formula, symmetry, method, remark, E_form [eV/atom], measured
AlLuO₃, P3̄m1, PBEsol, -, -3.09, -
HfGeSi₂O₈, P1, MACE-MPA-0 (machine-learned potential), -, -2.72, -
SnGeSi₂O₈, Pmmm, MACE-MPA-0 (machine-learned potential), -, -2.15, -
Ga₄PSb₃, Pmm2, PET-OMAD-S (machine-learned potential), -, -0.16, -
Heusler VMn2Al, Fm-3m, BLYP, doubtful, -0.33, -
SrPbAsI, Pmm2, revTPSS, doubtful: it includes the strain energy of another functional's geometry, -0.66, -
Zn2SSe, R-3m, PBEsol, -, -0.47, -
SnGeSi₃, Cm, PET-OMat-S (machine-learned potential), -, 0.09, -
PbSnF₂Cl₂, P4mm, LDA, -, -1.92, -
Ag₂Cu₇Sn₂Bi, P3m1, SevenNet-0 (machine-learned potential), -, 0.11, -
NbW2MoS8, P3m1, LDA, doubtful: it includes the strain energy of another functional's geometry, -1.08, -
Cu₃CSe, Amm2, PET-OMat-S (machine-learned potential), -, 0.51, -
MoReS₄, P6̄m2, r2SCAN, doubtful: it includes the strain energy of another functional's geometry, -0.66, -
CoNiAl₂, Cmmm, PBE, -, -0.56, -
AgGa3, P63/mmc, PBEsol, -, 0.04, -
molybdenum mononitride, P6₃/mmc, PBEsol, -, -0.64, MoN (phase not stated): formation enthalpy -0.369 eV/atom
Cd₃Bi₂S₂Cl₈, C2/m, r2SCAN+rVV10, -, -1.10, -
SnO, F-43m, r2SCAN, doubtful: it includes the strain energy of another functional's geometry, -0.76, SnO (P4/nmm): formation enthalpy -280.7 kJ/mol (298 K)
Cd5SSe4, I-4m2, PBEsol, -, -0.57, -
Al₂NP, P3m1, PET-MAD-S 1.6+D3(BJ) (machine-learned potential), -, -0.86, -
ZrTi₃Mo₄Si₈, C2, PBE, doubtful: it includes the strain energy of another functional's geometry, -0.33, -
PbAl₂TiO₆, P4/mmm, TPSS, doubtful: it includes the strain energy of another functional's geometry, -2.31, -
PbSrTa₂O₆, P4/mmm, r2SCAN, -, -2.67, -
AsGa2AlN4, P-42m, SevenNet-l3i5 (machine-learned potential), -, -0.32, -
IrRu₂NiAl₄, Pmm2, LDA, doubtful: it includes the strain energy of another functional's geometry, -0.79, -
SrBaPb₂S₆, I4̄2m, PBE+D3(BJ), doubtful: it includes the strain energy of another functional's geometry, -1.06, -
Ba₂LaCu₂InO₇, Pmm2, PBEsol, -, -2.07, -
CuPt-ordered In₂AsSb, R3m, PBE+D2, -, 0.14, -
TiTa₂NbSi₈, Pmm2, PW91, -, -0.34, -
TiW, P4/mmm, PW91, doubtful: it includes the strain energy of another functional's geometry, 0.13, -
tantalum pentoxide, Pmmn, r2SCAN, doubtful: it includes the strain energy of another functional's geometry, -3.10, "Ta2O5 (β): formation enthalpy -489 kcal/mol (powder, 298.15 K, combustion bomb calorimetry)"
Mg₂ScNbO₆, P4/mmm, AM05, doubtful: it includes the strain energy of another functional's geometry, -2.50, -